Computed values

Co monomer at an A step (square microfacet) on Pt(111)
functional: PBEsol
nearest-neighbour distance to Pt at the foot of the step: 2.43 Å
qB at the foot of the step: 0.56 e
unsigned Hirshfeld atomic spin moment at the foot of the step: 2.23 μB